Calculated properties

compound; space group; case; functional; remark; result
hydroxylated α-Al2O3(0001), with 15.3 bridging OH per nm²; -; reaction O-H* + SiH3Cl → O-SiH3* + HCl (first ligand exchange), 1.37 nm² cell; r2SCAN+rVV10; not checked against measurements; "energy of adsorption of the unreacted species (exothermic taken as negative) -0.45 eV; ΔE_rxn (separated reactants → separated products) -0.02 eV; ΔE_rxn (separated reactants → separated products, best site found) -0.22 eV"
Si(100)-(2×1), with one F on each dimer atom; -; "C atom (in C5H2F6O2; bonded to O and 2 C) of reacted hexafluoroacetylacetone (enol) (inserted into a surface Si-Si bond), coverage 0.85 per nm²"; r2SCAN ΔSCF on r2SCAN+rVV10 geometries; "its lab check passed, but had no case like this; other products may be lower"; C 1s binding energy (referenced to the vacuum level of the adsorbate-free surface, calibrated to one measured line) 292.51 eV
pristine Co(0001); -; "surface Co atom (bonded to 9 Co, and to N of the adsorbate; 0.2 Å above the adsorbate-free surface's top heavy atom) beside intact adsorbed 1,2,4-triazole, coverage = 1.19/nm2"; RPBE ΔSCF on r2SCAN+rVV10 geometries; "its lab check passed, but had no case like this; its calibration, in a metal, may not carry over; about the mean of a spin-split line"; Co 2p3/2 binding energy (referenced to the Fermi level, calibrated to one measured line) 778.21 eV
Ge(111), with one H on each top Ge atom; -; "etch step (*Ge)GeF3 + H2O(g) → *GeH + GeF3(OH)(g) (H2O breaking the last Ge-Ge back bond; once the site has reacted with 2 HF), 1.25 nm² cell"; HSE06-D3(BJ)//r2SCAN+rVV10; "its k-points omit Γ, so the gap may be too wide; may include the relief of strain in an etched pit"; "computed gap between the highest occupied and lowest unoccupied levels of the thin slab, surface states included, after the step and loss of any gaseous product 1.90 eV; highest occupied eigenvalue of the reacted slab, referenced to the vacuum level, with no gas-phase products present -4.89 eV; lowest unoccupied energy level of the slab relative to vacuum after the reaction step and removal of any gaseous product -3.00 eV"
Si-N bond scission by aqueous H3PO4 in SiF3-NHSiF3 (a model cluster for Si3N4); -; explicit solvation by 3 further H2O, 1 mol dm⁻³ etchant, by an associative mechanism; LC-ωPBE-D3(BJ)/SMD//B3LYP-D4; this method missed its lab check; "Gibbs free energy of the reactant complex relative to the separated reactants at 25 °C 26.2 kJ/mol; first transition-state Gibbs energy referenced to infinitely separated reactants (silicon–oxygen bond formation and 2 hydrogen transfers, 25 °C) 30.9 kJ/mol; Gibbs energy change from the separated reactants to the first intermediate (adduct) at 25 °C -20.2 kJ/mol; Gibbs free energy of TS2 (Si–O bond formation) relative to the separated reactants at 25 °C 17.0 kJ/mol; G(INT2, adduct) − G(separated reactants) at 25 °C 5.9 kJ/mol; G(TS3, H transfer) − G(isolated reactants) at 25 °C 20.8 kJ/mol"
the reaction MoCp2Cl2* → MoCp2Cl* + Cl* on Mo(110) precovered with 14.3 Zn per nm²; -; 1.75 nm² cell; harmonic transition-state theory on rev-vdW-DF2; "this method missed its lab check on clean surfaces' barriers; may be too fast, as any rise to the separated fragments isn't counted"; "log10(k_f/s⁻¹) at 200 °C 11.8; log10(k_f/s⁻¹) at 300 °C 12.0; log10(k_f/s⁻¹) at 400 °C 12.2; log10 γ at 300 °C, γ = reaction probability per gas-surface collision 0.0"
Cl occupying the oxygen site in a-Ga2O3; -; -; HSE06; "a learned potential made the glass; not checked against measurements"; standard deviation over sites of the Fermi level, counted upwards from the conduction band minimum, at which the ion takes two electrons and parts into a neutral O vacancy and a distant ion (charge +1) 0.16 eV
hafnon (HfSiO4); -; defect pair of a P atom occupying a Si lattice site and an Y atom occupying a Hf lattice site, charge -2, atom: O with 1 P at 1.57 Å, 1 Y at 2.25 Å and 1 Hf at 2.26 Å, 1.5 Å from the defect; r2SCAN ΔSCF; such values missed their lab check; "O 1s binding energy shift with respect to the pristine bulk -0.53 eV; initial-state contribution to the O 1s core-level shift relative to the perfect crystal -0.46 eV; final-state contribution to the O 1s core-level shift relative to the perfect crystal -0.07 eV"
MoSi2; P6222; C40 phase, under uniaxial tensile stress along [2-1-10]; PBEsol; "not checked against measurements; treated as a metal, though r2SCAN gives it a small gap"; engineering tensile strain at peak stress 17.5 %
gas-phase oxygen transfer Ir(C2H4)(acac) + N2O → IrO(C2H4)(acac) + N2; -; acac: acetylacetonate; r2SCAN-D4//ωB97X-D3(BJ); "the same calculation in ωB97M-V missed its lab check on activation energies; spin-contaminated; strong spin-orbit coupling is left out; a far lower saddle may exist"; activation enthalpy ΔH‡ at 298 K for the singlet pathway from isolated reactants -41.1 kJ/mol
indium gallium oxide (amorphous, 1 In per 5 Ga); -; O atom (neighbours Ga at 1.93 Å (which has 4 O), Ga at 2.17 Å (6 O), In at 2.21 Å (6 O), In at 2.22 Å (5 O)), undefected host, quenched structure no. 2, broadening width 1 eV, energies corrected to reproduce the experimental peak in ZnO; r2SCAN with half a core hole; "not checked against measurements; a learned potential made the glass"; "O K-edge XAS peak cross-section (1st of 3 peaks) 1.11 Mb; cross section at the 2nd of 3 maxima in the O K-edge NEXAFS 1.02 Mb; oxygen K-edge X-ray absorption cross section at peak 3 of 3 1.06 Mb"
second transition state in the aqueous cleavage of the Si-N bond of SiF2-NH in the ring SiF2NH(SiH2NH)3 (a cluster model of silicon nitride) by F⁻; -; "3 further explicit waters, etchant at 1 mol/L, associative path; at this point: H transfer"; B3LYP-D4/C-PCM; -; "d(Si–N) for the bond to the leaving group 1.733 Å; magnitude of the imaginary vibrational frequency 390 1/cm"